Calculated properties

Q: What does harmonic transition-state theory on RPBE//rev-vdW-DF2 give for the reaction Ti(Cp)* → Ti* + (Cp)* on Si/Ti-terminated Ti5Si3(0001)?
A: The lg(k_fwd/s⁻¹) at 200 °C is -6.3, the lg(k_fwd/s⁻¹) at 300 °C is -3.1 and the lg(k_fwd/s⁻¹) at 400 °C is -0.8.

Task: estimate the HSE06 on r²SCAN geometries result for Se replacing N at a screw-type threading dislocation with a c-type Burgers vector in hexagonal AlN in P6_3mc (Burgers vector b = [0001], ξ ∥ [0001], most stable core structure found, defect spacing of 10.0 Å along the dislocation line) (remark: the same calculation in r2SCAN missed its lab check in Si).
Answer: Eb to the dislocation (Eb > 0 attractive), EF − E_VBM = 1.8 eV 4.17 eV and Eb to the dislocation (Eb > 0 attractive), EF − E_VBM = 3.94 eV 4.20 eV